Computed values

- Sc3Ru3BP2 (space group P-62m): DFT-r2SCAN equilibrium crystal shape (ECS) elongation 1, flatness of the Wulff polyhedron 1.08, surface area fraction of the dominant form on the equilibrium crystal shape 47 %, ⟨γ⟩_Wulff 2.147 J m-2, formation energy of a 5-nanometer particle -0.915 eV atom⁻¹, sphericity Ψ of the equilibrium particle shape 0.96